{"formula": "bare Pt(111) surface", "case": "surface Pt atom (bonded to H and 9 Pt; level with the adsorbate-free surface's top heavy atom; one of 3 alike) beside reacted SiHCl3 (split into Cl3Si (on Pt) and H (on Pt)), surface coverage 0.94 nm⁻²", "xc": "r2SCAN+rVV10", "remark": "other products may be lower", "d_Pt-H [Å]": 1.88, "min. Pt-Pt bond distance [Å]": 2.74, "upper end of the Pt–Pt bond-length range [Å]": 2.86}